{"compound": "amorphous Y2Si2O7 network", "system": "one Ne atom, at one cell's bottleneck, in a ring of 2 Y, 2 Si and 4 O atoms, centred 1.51 Å from the nearest atom of the undisturbed glass, closest contact Ne to O 2.22 Å, at the transition state", "method": "r²SCAN+rVV10", "remark": "a learned potential made the glass; bonds of the glass change", "neon partial charge from Bader analysis [e]": -0.06, "largest shift in position of a host atom [Å]": 0.73, "strain energy of the glass network [eV]": 0.90}